Calculated properties

Task: estimate the DFT-HSE06 result for orthorhombic Br1 Cl2 F4 I1 K4 in Amm2, no. 38.
Answer: mixing energy relative to K2BrClF2 and K2IClF2 in the I4mm structure -2.561 meV per atom